When Co$_2$Lu (I4$_1$/amd) is calculated with HISS, the magnetization M is 0.6 μB per atom.
We ran HISS+SOC on Ba$_2$NSbSr (P4/mmm) and found that its calculated minimum direct band gap is 0.589 eV and its m$_h$* (harmonic average over directions) is 0.279 m0.